We ran r2SCAN on an In atom (neighbours O at 2.04, 2.16, 2.18, 2.21, 2.21 and 2.30 Å; nearest metal Ga at 2.98 Å; 4.09 Å from the defect) at interstitial H (charge 0; as H on metal; nearest metals Zn at 1.6 Å, Ga at 2.5 Å, Zn at 2.8 Å, Ga at 3.0 Å and In at 3.2 Å) in a-InGaZnO (In:Ga:Zn = 1:3:2) (remark: a learned potential made the glass; the structure isn't a minimum in HSE06; this method's Ga and In couplings were 30 to 70% too small in two measured radicals; the isotropic part lacks core polarization; this form is never the stable one in HSE06) and found that its isotropic ¹¹⁵In hyperfine coupling is -23.5 MHz, its principal ¹¹⁵In hyperfine value (smallest in size) is -19.8 MHz, its principal ¹¹⁵In hyperfine value (middle in size) is -25.2 MHz and its principal ¹¹⁵In hyperfine value (largest in size) is -25.6 MHz.

We ran LAK on r²SCAN geometries on an In atom (neighbours O at 2.05, 2.09, 2.10, 2.16 and 2.20 Å; nearest metal Ga at 3.00 Å; 4.78 Å from the defect) at an O vacancy holding one H (charge 0; as H on metal; the missing O was bonded to 3 In and 1 Zn; nearest metals In at 1.8 Å, Zn at 2.2 Å, In at 2.5 Å, In at 2.7 Å and In at 2.8 Å) in amorphous InGaZnO4 of low density (5.53 g/cm³) (remark: not checked against measurements; a learned potential made the glass; it may ionize in a larger cell; the isotropic part lacks core polarization; this form is never the stable one in HSE06) and found that its isotropic ¹¹⁵In hyperfine coupling is 42.9 MHz, its principal ¹¹⁵In hyperfine value (smallest in size) is 42.2 MHz, its principal ¹¹⁵In hyperfine value (middle in size) is 42.5 MHz and its principal ¹¹⁵In hyperfine value (largest in size) is 43.9 MHz.

We ran HSE06 on r²SCAN geometries on an In atom (neighbours O at 2.13, 2.13, 2.16, 2.22, 2.23 and 2.28 Å; nearest metal Zn at 3.03 Å; 5.09 Å from the defect) at an O vacancy (charge +1; the missing O was bonded to 4 In; nearest metals In at 1.9 Å, In at 2.1 Å, In at 2.3 Å, In at 2.8 Å and Zn at 3.8 Å) in a-InGaZnO (In:Ga:Zn = 3:1:1) (remark: not checked against measurements; a learned potential made the glass; the structure isn't a minimum in HSE06; this method's Ga and In couplings were 30 to 70% too small in two measured radicals; the isotropic part lacks core polarization; this form is never the stable one in HSE06) and found that its isotropic ¹¹⁵In hyperfine coupling is 63.0 MHz, its principal ¹¹⁵In hyperfine value (smallest in size) is 60.4 MHz, its principal ¹¹⁵In hyperfine value (middle in size) is 60.4 MHz and its principal ¹¹⁵In hyperfine value (largest in size) is 68.3 MHz.

When an In atom (neighbours O at 2.11, 2.23, 2.23, 2.26, 2.29 and 2.33 Å; nearest metal Zn at 3.18 Å; 4.82 Å from the defect) at an O vacancy (charge +1; the missing O was bonded to 2 In and 2 Ga; nearest metals Ga at 1.9 Å, In at 2.0 Å, In at 2.6 Å, Ga at 2.7 Å and Zn at 3.0 Å) in a-InGaZnO (In:Ga:Zn = 2:3:1) is calculated with r2SCAN (remark: not checked against measurements; a learned potential made the glass; this method's Ga and In couplings were 30 to 70% too small in two measured radicals; the isotropic part lacks core polarization; this form is never the stable one in HSE06), the isotropic ¹¹⁵In hyperfine coupling is 31.1 MHz, the principal ¹¹⁵In hyperfine value (smallest in size) is 29.9 MHz, the principal ¹¹⁵In hyperfine value (middle in size) is 30.3 MHz and the principal ¹¹⁵In hyperfine value (largest in size) is 33.0 MHz.

When an In atom (neighbours O at 2.13, 2.17, 2.18 and 2.18 Å; nearest metal Zn at 3.11 Å; 2.03 Å from the defect) with the most spin in its sphere at an O vacancy holding one H (charge 0; as H on metal; the missing O was bonded to 2 In and 1 Zn; nearest metals In at 2.0 Å, In at 2.0 Å, Zn at 3.0 Å, Zn at 3.3 Å and In at 3.7 Å) in a-In-Zn-O (cation ratio In:Zn = 2:1) is calculated with LAK on r²SCAN geometries (remark: not checked against measurements; a learned potential made the glass; it may ionize in a larger cell; the isotropic part lacks core polarization; this form is never the stable one in HSE06), the isotropic ¹¹⁵In hyperfine coupling is 4617 MHz, the principal ¹¹⁵In hyperfine value (smallest in size) is 4520 MHz, the principal ¹¹⁵In hyperfine value (middle in size) is 4527 MHz and the principal ¹¹⁵In hyperfine value (largest in size) is 4804 MHz.

We ran HSE06 on r²SCAN geometries on an In atom (neighbours O at 2.07, 2.19, 2.22 and 2.60 Å; nearest metal Ga at 2.89 Å; 3.34 Å from the defect) with the most spin in its sphere at an O vacancy holding one H (charge 0; as H on metal; the missing O was bonded to 3 In; nearest metals In at 1.9 Å, In at 2.1 Å, Ga at 3.2 Å, In at 3.3 Å and In at 3.5 Å) in a-In-Ga-O (cation ratio In:Ga = 1:1) (remark: not checked against measurements; a learned potential made the glass; it may ionize in a larger cell; this method's Ga and In couplings were 30 to 70% too small in two measured radicals; the isotropic part lacks core polarization; this form is never the stable one in HSE06) and found that its isotropic ¹¹⁵In hyperfine coupling is 8359 MHz, its principal ¹¹⁵In hyperfine value (smallest in size) is 8287 MHz, its principal ¹¹⁵In hyperfine value (middle in size) is 8289 MHz and its principal ¹¹⁵In hyperfine value (largest in size) is 8500 MHz.

When an In atom (neighbours O at 2.04, 2.05, 2.23, 2.28, 2.40 and 2.48 Å; nearest metal Ga at 3.27 Å; 5.2 Å from the defect) at an O vacancy (charge +1; the missing O was bonded to 1 In and 2 Ga; nearest metals In at 2.0 Å, Ga at 2.0 Å, Ga at 3.1 Å, Ga at 3.1 Å and Ga at 3.5 Å) in a-In-Ga-O (cation ratio In:Ga = 1:5) is calculated with HSE06 on r²SCAN geometries (remark: not checked against measurements; a learned potential made the glass; this method's Ga and In couplings were 30 to 70% too small in two measured radicals; the isotropic part lacks core polarization; this form is never the stable one in HSE06), the isotropic ¹¹⁵In hyperfine coupling is 69.1 MHz, the principal ¹¹⁵In hyperfine value (smallest in size) is 67.1 MHz, the principal ¹¹⁵In hyperfine value (middle in size) is 67.4 MHz and the principal ¹¹⁵In hyperfine value (largest in size) is 72.9 MHz.

When an In atom (neighbours O at 2.06, 2.08 and 2.08 Å; nearest metal Zn at 3.07 Å; 1.89 Å from the defect) with the most spin in its sphere at an O vacancy holding one H (charge 0; as H on metal; the missing O was bonded to 2 In and 2 Zn; nearest metals In at 1.9 Å, In at 2.2 Å, Zn at 2.3 Å, Zn at 2.5 Å and In at 3.5 Å) in amorphous In-Ga-Zn oxide (In:Ga:Zn = 1:1:4) is calculated with LAK on r²SCAN geometries (remark: not checked against measurements; a learned potential made the glass; it may ionize in a larger cell; the isotropic part lacks core polarization; this form is never the stable one in HSE06), the isotropic ¹¹⁵In hyperfine coupling is 2395 MHz, the principal ¹¹⁵In hyperfine value (smallest in size) is 2308 MHz, the principal ¹¹⁵In hyperfine value (middle in size) is 2312 MHz and the principal ¹¹⁵In hyperfine value (largest in size) is 2564 MHz.